DFT results

[r2SCAN] zinc-blende GaAs (F-43m), interstitial Mo, in its lowest form at each charge: defect relaxation volume in charge state +1 at EF = E_VBM = 10.1 Å3, relaxation volume at charge +1, Fermi level at the bottom of the conduction band = 27.9 Å3, dE_f/dε_∥ ((001) biaxial strain, tension positive, charge state +1, EF = E_VBM) = -53 meV/%, rate of change of the formation energy with uniaxial-stress tensile strain along [110], q = +1, Fermi energy at the valence band edge, lowest value over orientations = -32 meV/%, maximum strain derivative of the defect formation energy over orientations, uniaxial tension along [110], charge state +1, Fermi level at the VBM = -19 meV/%
[r2SCAN] RuO2 (P42/mnm), N trapped at a vacancy of O, N next to 3 Ru (remark: run without spin, though r2SCAN would give the crystal moments; rough, from a coarse k-mesh): Ω_rel = -0.1 Å3